{"compound": "Mn2 O5 Sb2", "space_group": "P-3m1", "system": "pressurized to 4.5 GPa", "method": "PBE+D2", "remark": "doubtful: the average over energy may be far from the value at the Fermi level itself, and can even change the other way", "N(E) within ~0.2 eV of EF [states/eV per atom]": 0.122, "spin polarisation of the electronic states near the Fermi level [%]": 67.85}